Calculated properties

DFT-r2SCAN predicts that Pd$_3$GeO$_8$ [R$\bar{3}$m] has a rigidity modulus of 60 GPa and a Young's modulus of 150 GPa.